Simulation summary

barium metatantalate (11-20) surface (No. 162), slab thickness = 10.7 Å; GAM; IP: 7.00 eV
Hg2Zn3Te5 (010) surface (No. 8), slab thickness = 6.6 Å; HSE; IP: 5.58 eV
BiRhBr6, sheet; HSE03; IP: 7.14 eV
MgSiPAs, (010) film, ~8 Å thick ({110} of the parent tetragonal lattice), outermost As replaced by Bi; r²SCAN; IP: 5.02 eV
In5P3As2 (100) surface (No. 5), slab thickness = 18.8 Å; GGA-PBEsol; IP: 4.43 eV
La2ZnVO6 (11-20) surface (No. 148), slab thickness = 11.1 Å; HSE12 (remark: doubtful: this k-mesh is coarse for a metal); IP: 6.21 eV
GaTaO4 (C2/m), (110) surface, 10.8 Å film; GGA-PBEsol; IP: 7.02 eV
YHOSe (P21/m), (010) surface, 17.8 Å film; r²SCAN+D3(BJ); IP: 4.97 eV
SrTcO3 (100) surface (No. 12), slab thickness = 12.2 Å; GGA-PBEsol; IP: 3.50 eV
CsCaMnCl6 (100) surface (No. 5), slab thickness = 10.4 Å; DFT-LDA; IP: 6.44 eV
Cu2SiO3 (110) surface (No. 36), slab thickness = 14.0 Å; GAM; IP: 5.87 eV
Li2CaI4 (110) surface (No. 12), slab thickness = 13.0 Å; LAK; IP: 6.75 eV
Cs2SnBrI3 (Immm), (100) surface, 11.5 Å film; AM05; IP: 4.45 eV
AsS2, sheet; r²SCAN; IP: 5.72 eV
GaAl4As2Sb3 (100) surface (No. 119), slab thickness = 4.2 Å; DFT-LDA; IP: 5.20 eV
Mo2VSe5Te, sheet; r²SCAN (remark: doubtful); IP: 5.64 eV
MgZnO2 (100) surface (No. 129), slab thickness = 9.0 Å; HSE; IP: 5.56 eV
KAsF6 (R-3m), (11-20) surface, 3.7 Å film; r²SCAN+D3(BJ)-ATM; IP: 9.88 eV
Ca4InSb (101) surface (No. 123), slab thickness = 4.3 Å; MS-PBEl; IP: 2.35 eV
K4HgP2 (11-20) surface (No. 166), slab thickness = 8.4 Å; GGA-PBEsol; IP: 2.82 eV
CdGaAsS (11-20) surface (No. 160), slab thickness = 4.0 Å; HSE; IP: 6.18 eV
Mg2Zn3S4Se (100) surface (No. 44), slab thickness = 7.8 Å; BLYP; IP: 5.77 eV
Mg2SeTe (110) surface (No. 123), slab thickness = 14.3 Å; GGA-PBEsol; IP: 5.14 eV
RbSrCl3 (Pnma), (001) surface, 7.6 Å film; r²SCAN+SOC; IP: 6.95 eV
K2LiScCl6 (I4/m), (100) surface, 13.8 Å film; r²SCAN; IP: 7.24 eV
K2OsO2Cl4 (101) surface (No. 139), slab thickness = 16.3 Å; DFT-LDA; IP: 6.04 eV
PbF3, (001) film, approximately 9 Å thick, with Br on the outermost F sites; GGA-PBEsol; IP: 7.48 eV
Sr5N2S2 (100) surface (No. 12), slab thickness = 11.3 Å; r²SCAN; IP: 3.15 eV
tin(II) bromide (No. 164), sheet, 2-layer slab; rev-vdW-DF2; IP: 6.60 eV
RbK2OsO4 (100) surface (No. 119), slab thickness = 6.3 Å; GGA-PBEsol; IP: 2.94 eV
Ge2Si (001) surface (No. 10), d_slab = 9.7 Å, hydrogen termination; HSE; IP: 4.91 eV
AsP, Ge_As in a sheet, x_Ge = 12.5%; SOGGA; IP: 5.23 eV